Simulation summary

r2SCAN-D4/SMD//B3LYP-D4 predicts that the reaction H₂O + GeH(GeH₃)₂(SiH₃) → H₂ + Ge(OH)(GeH₃)₂(SiH₃) in aqueous solution (1 M undissociated species in pure water, implicit solvent only) (remark: checked against only a few measurements) has a free-energy change ΔG from reactants to products at 25 °C of 6.2 kJ/mol.